With optPBE-vdW, we obtain for the Ti₅Ir₆Zn(001) surface (Immm) (6.2 Å thick) (remark: doubtful: it includes the strain energy of another functional's geometry) a surface energy per unit area of 2.4 J m⁻².
Calculations on the (10-10) surface of TiNb2Zn6 (P6/mmm) (6.3 Å film) with WC (remark: doubtful: it includes the strain energy of another functional's geometry) yield a surface energy per unit area of 2.2 J m⁻².
With DFT-PBEsol, we obtain for the Mg₄In₃Ga(110) surface (P4/mmm) (4.5 Å thick) a surface energy per unit area of 0.7 J m⁻².
With DFT-r2SCAN, we obtain for the InGa₄AsSb₄(100) surface (Imm2) (4.3 Å thick) a surface energy per unit area of 0.5 J m⁻².
Calculations on a (110)-oriented surface of PbHfO₃ (lead hafnate) (C2/m) (3.7 Å thick) with PET-MAD-S 1.6 (machine-learned potential) yield a surface energy per unit area of 0.5 J m⁻².
Calculations on the Mo₄AlS₈(001) surface (I-4m2) (14.5 Å thick) with SevenNet-l3i5 (machine-learned potential) yield a surface energy per unit area of 0.4 J m⁻².
With DFT-HSE06, we obtain for the Hf₂TiN₂(001) surface (C2/m) (16.9 Å thick) (remark: doubtful: it includes the strain energy of another functional's geometry) a surface energy per unit area of 2.5 J m⁻².
Calculations on the Pd₃Ag₄(010) surface (Immm) (7.9 Å thick) with DFT-PBEsol yield a surface energy per unit area of 1.5 J m⁻².
Calculations on the (110) surface of HfPdCuGa (F-43m) (6.6 Å film) with DFT-r2SCAN yield a surface energy per unit area of 1.7 J m⁻².
Calculations on the Cu₃BiSe₄(110) surface (Pmn2₁) (10.4 Å thick) with SevenNet-l3i5 (machine-learned potential) yield a surface energy per unit area of 0.2 J m⁻².
Calculations on the AlSiO₃(10-10) surface (P-31m) (8.2 Å thick) with SevenNet-l3i5 (machine-learned potential) yield a surface energy per unit area of 1.2 J m⁻².
Calculations on the (11-20) surface of Sc2PBi (R-3m) (7.6 Å film) with DFT-r2SCAN yield a surface energy per unit area of 1.2 J m⁻².
Calculations on the Y₂CrMoCSi₂(010) surface (Cm) (9.3 Å thick) with DFT-PBEsol yield a surface energy per unit area of 2.3 J m⁻².
Calculations on the double perovskite Ba₂CdTeO₆(110) surface (5.9 Å thick) with r²SCAN+D3(BJ)-ATM yield a surface energy per unit area of 1.2 J m⁻².
With DFT-HSE06, we obtain for the (100) surface of MoPt2 (Immm) (8.2 Å film) (remark: doubtful: it includes the strain energy of another functional's geometry) a surface energy per unit area of 2.6 J m⁻².
Calculations on the Cd₂ZnTe₃(010) surface (Cc) (13.5 Å thick) with DFT-PBEsol yield a surface energy per unit area of 0.3 J m⁻².